First-principles data

Formula	Space group	System	Theory	Result
Zn$_2$Sn$_2$AsP$_3$	C2	-	r²SCANh	calculated band gap 1.52 eV
Mn-Fe-Ga compound MnFe$_4$Ga	P-1	(01-1) facet	r²SCAN	workfunction 4.20 eV
rubidium copper selenide RbCu$_5$Se$_3$	Pmma	-	Kwant, on bands from HSE06 with spin-orbit coupling	peak tunnelling current density under forward bias 2.03 log₁₀ of A/cm²; zero-bias tunneling resistance -4 log₁₀ of Ω cm²; tunnel current density J$_{tun}$ at a reverse voltage of 0.3 V 4.8 log₁₀ of A/cm²
NiAs-type BeSe	-	-	DD-r²SCANH with spin-orbit coupling	DD-r2SCANH minimum direct gap minus fundamental gap 2.30 eV
L12 YAl$_3$	-	-	r²SCAN	atomic volume 19.1 Å³ per atom
NaB6	Pm-3m	wavelength: 800, thickness: 10	PBEsol, from the optical spectrum	Drude plasma frequency 4.85 eV
Ba-La compound Ba$_8$La	I4/mmm	(110) facet	r²SCAN	workfunction 2.28 eV
NaRa$_3$Ti$_5$Ta$_3$O$_{21}$	Cmc2$_1$	-	TASK	calculated E$_g$^dir − E$_g$ (TASK) 0.00 eV
wurtzite CdS	P6$_3$mc	-	DD-RSH-CAM with spin-orbit coupling	calculated smallest vertical gap relative to the band gap E$_g$, both from DD-RSH-CAM 0.00 eV
rock-salt NbC	Fm-3m	-	r²SCAN	300 K resistivity of 8-nm-wide square nanowires from r2SCAN, corrected for spin-orbit interaction where applicable 28.3 μΩ·cm; electron transport relaxation time τ$_{tr}$ at room temperature (Drude model, r2SCAN, incl. any SOC correction) 3.6 fs; r2SCAN Ziman electron-phonon resistivity at 77 K, SOC-corrected where applicable 3.00 μΩ·cm; Drude plasma energy at the r2SCAN level, with any correction for the spin-orbit interaction 7.66 eV; temperature coefficient of the phonon-limited resistivity at room temperature (r2SCAN, with any spin-orbit correction) 0.400 % per K; electrical resistivity anisotropy ratio (max/min) 1.00
lithium tin chloride LiSnCl$_3$	R3c	-	r²SCAN	magnetization M 0.00 Bohr magnetons per atom
Ge2Sb2Se5	P-3m1	-	rev-vdW-DF2	magnetization M 0.00 Bohr magnetons per atom